DFT results

[r2SCAN + spin-orbit coupling] RaMn2O(PO4)2 (C2): μ₀H_K = 1.7 T
[r²SCAN] niobium nitride–3C-SiC(110) interface: specific interface energy γ_i = 1.21 J m⁻²
[HSE06 + spin-orbit coupling] scheelite lithium yttrium tetrafluoride, electron carriers: 900 K Seebeck coefficient when doped to 1e+18 carriers per cubic centimeter = -759 uV/K, 900 K Seebeck coefficient when doped to 1e+19 carriers per cubic centimeter = -561 uV/K, 900 K Seebeck coefficient when doped to 1e+20 carriers per cubic centimeter = -367 uV/K, 900 K Seebeck coefficient when doped to 1e+21 carriers per cubic centimeter = -200 uV/K
[r2SCAN + spin-orbit coupling] VNi7Sb2As2 (I4/mmm, tetragonal): magnetocrystalline anisotropy K = 0.052 MJ/m³, magnetocrystalline anisotropy (MCA) = 0.058 meV per magnetic atom
[r²SCAN] ThPtGa (P-62m): Th-site field-gradient asymmetry parameter = 0.04
[r2SCAN with HSE06 band edges] NASICON-type NaSn2(PO4)3 (R-3c, rhombohedral), point defect Sb_Sn, at the chemical potential limit most favorable to the defect: defect formation energy ΔH_D,q (q = 0, E_F = E_V) = 1.05 eV
[r²SCAN] TaCrGaC (P-3m1, trigonal): Curie–Weiss temperature = 64 K, spin-wave velocity along the fastest direction = 45 km/s
[HSE06 + spin-orbit coupling] Ge1−xSnx (x = 0.125)/Si1−xGex (x = 0.625), coherently strained to (001)-oriented Ge (remark: the electron barrier from the first layer into the second missed its lab check): conduction-band edge of Si0.375Ge0.625 above that of Ge0.875Sn0.125 = -0.169 eV, theoretical band gap E_g of Ge0.875Sn0.125 = 0.461 eV